DFT results

| crystal | space group | theory | shear modulus (Hill average) [GPa] | Young's modulus (Hill average) [GPa] | highest zone-centre vibration of the computed cell [cm⁻¹] | energy of mixing from Mo2C and Nb2C in the P-3m1 structure [meV/atom] | Poisson's ratio (Hill average) | longitudinal speed of sound in a polycrystal [km/s] |
|---|---|---|---|---|---|---|---|---|
| Nb5Mo3C4 | Cm | PET-MAD-S 1.6 (machine-learned potential) | 95.05 | 250.0 | 640.8 | -14.86 | 0.315 | 6.551 |